Simulation summary

HISS gives tetragonal ZnAg2Mg (space group P4/mmm) (lattice parameters set to MgAg2Sn values) (remark: doubtful) a Fermi velocity averaged over the Fermi surface of 14.32 10⁵ m/s.
r2SCAN predicts that CsCl-type CoSi (space group Pm-3m) (-1.6% uniaxial strain along [001]) has a Fermi velocity averaged over the Fermi surface of 2.483 10⁵ m/s, a spin polarization around the Fermi energy of -66.50 %, a maximum local spin moment of 0.928 μB and a tension-positive uniaxial stress of -3.993 GPa.
r2SCAN predicts that tetragonal PtPd2Yb (space group P4/mmm) (-1.6% isotropic strain within the (001) plane) (remark: doubtful) has a Fermi velocity averaged over the Fermi surface of 0.717 10⁵ m/s.
PBEsol gives zinc-blende HfN (remark: doubtful) a Fermi velocity averaged over the Fermi surface of 7.501 10⁵ m/s.
LDA gives Hf2FeMg (space group P4/mmm) (remark: doubtful) a Fermi velocity averaged over the Fermi surface of 2.709 10⁵ m/s.
MVS gives tetragonal FePd2Ni (space group P4/mmm) (remark: doubtful) a Fermi velocity averaged over the Fermi surface of 3.578 10⁵ m/s.
TASK gives anti-CdI2-type Ta2C (+3% (11-20) biaxial strain, out-of-plane dimension fixed) (remark: doubtful) a Fermi velocity averaged over the Fermi surface of 4.608 10⁵ m/s.
LDA gives tetragonal NiRuNbHf (space group P4mm) a Fermi velocity averaged over the Fermi surface of 3.009 10⁵ m/s.
HSE06 predicts that hexagonal Al (space group P6/mmm) (remark: doubtful) has a Fermi velocity averaged over the Fermi surface of 16.41 10⁵ m/s.
HSE12s gives tetragonal NiMoV2 (space group P4/mmm) (at 3 GPa) (remark: doubtful) a Fermi velocity averaged over the Fermi surface of 3.280 10⁵ m/s.
LDA gives tetragonal CoPtGeSi (space group P4mm) (lattice parameters set to PtTiGeSi values) a Fermi velocity averaged over the Fermi surface of 2.999 10⁵ m/s and a maximum local spin moment of 0.000 μB.
HSE06 predicts that TaW2Cu (space group Fm-3m) has a Fermi velocity averaged over the Fermi surface of 2.960 10⁵ m/s.
rSCAN predicts that cubic PdTe (space group F-43m) (remark: doubtful) has a Fermi velocity averaged over the Fermi surface of 7.546 10⁵ m/s.
MS2 gives CoGe (space group P63/mmc) (remark: doubtful) a Fermi velocity averaged over the Fermi surface of 5.282 10⁵ m/s.
SCAN+rVV10 gives tetragonal Pt2NbCd (space group P4/mmm) (lattice parameters set to MgNbPt2 values) (remark: doubtful) a Fermi velocity averaged over the Fermi surface of 6.484 10⁵ m/s.
mBEEF predicts that RbPrSe2 (space group R-3m) (at 1 GPa) has a Fermi velocity averaged over the Fermi surface of 0.573 10⁵ m/s, a spin polarization around the Fermi energy of 100 % and a maximum local spin moment of 1.952 μB.
LDA gives hexagonal SnAgSr (space group P-6m2) (remark: doubtful) a Fermi velocity averaged over the Fermi surface of 7.723 10⁵ m/s.
r2SCAN gives Mo2NiCo (space group P4/mmm) (on the lattice of Mo2RhCo) (remark: doubtful) a Fermi velocity averaged over the Fermi surface of 3.941 10⁵ m/s.
HSE06 gives L12 Rh3V (+0.8% isotropic strain within the (001) plane) a Fermi velocity averaged over the Fermi surface of 7.327 10⁵ m/s.
HSE12s predicts that tetragonal SnNiAu2 (space group P4/mmm) (remark: doubtful) has a Fermi velocity averaged over the Fermi surface of 8.067 10⁵ m/s.
PBEsol predicts that RuGe (space group P63/mmc) (started as NiAs type) (remark: doubtful) has a Fermi velocity averaged over the Fermi surface of 2.000 10⁵ m/s.
r2SCAN predicts that hexagonal Sn2Ba (space group P6/mmm) (remark: doubtful) has a Fermi velocity averaged over the Fermi surface of 5.997 10⁵ m/s.
r2SCAN predicts that orthorhombic AgPd (space group Pmmn) has a Fermi velocity averaged over the Fermi surface of 4.882 10⁵ m/s, a VRH shear modulus G of 46.37 GPa, a Young's modulus (Voigt–Reuss–Hill average) of 125.3 GPa, a Poisson's ratio νH in the Hill approximation of 0.351, a vL (polycrystal) of 4.259 km s⁻¹ and an isotropic aggregate VS of 2.042 km s⁻¹.
r²SCAN+rVV10 gives tetragonal NiCo2W (space group P4/mmm) (+2.4% strain along [001], no Poisson relaxation) a Fermi velocity averaged over the Fermi surface of 2.426 10⁵ m/s.